Within DFT-r2SCAN, an H atom (neighbours Ga at 1.65 Å (which has 3 O), Zn at 1.79 Å (3 O); nearest O at 2.83 and 2.83 Å) at an O vacancy holding one H (charge +1; as H on metal; the missing O was bonded to 1 Ga and 2 Zn; nearest metals Ga at 1.8 Å, Zn at 1.9 Å, Zn at 2.4 Å, Zn at 3.3 Å and Zn at 3.6 Å) in non-crystalline Ga-Zn oxide of metal composition Ga:Zn = 1:5 (remark: such values missed their lab check, which had only other elements; a learned potential made the glass) is found to have a quadrupole coupling C_Q of ²H of 0.079 MHz and a field-gradient asymmetry η of 0.14.